Computed values

| formula | space group | system | theory | volume [Å³ per atom] |
|---|---|---|---|---|
| chalcopyrite ZnSnN2 | - | - | r2SCAN | 13.5 |
| Ce3IBr7 | P3m1 | - | r2SCAN+rVV10 | 39.9 |
| Cu3V1.5P0.5O8 | P-1 | random alloy | r2SCAN | 11.7 |
| Ba6PdN | C2/m | - | r2SCAN+rVV10 | 45.1 |